Simulation summary

formula & symmetry & system & method & κ$_{lat}$ along the highest-conductivity axis (T = 300 K, r2SCAN+rVV10) [W/m-K] & Tr(κ$_L$)/3 of the isotopically pure material at 300 K (BTE, r2SCAN functional) [W/m-K] & four-phonon contribution to the total scattering rate of heat-carrying phonons at 300 K (BTE, r2SCAN) [%] & r2SCAN BTE mean free path Λ$_{50}$ at 50% thermal conductivity accumulation at 300 K [nm] & lattice thermal conductivity along the a axis at 300 K from the Boltzmann transport equation with r2SCAN [W/m-K] & κ$_{lat}$,b (300 K, BTE, r2SCAN) [W/m-K] \\
\hline
WSeS & P-3m1 & temperature: 300 & r²SCAN+D4 & 109.4 & 90.71 & 4.0 & 305.5 & 109.41 & 109.41 \\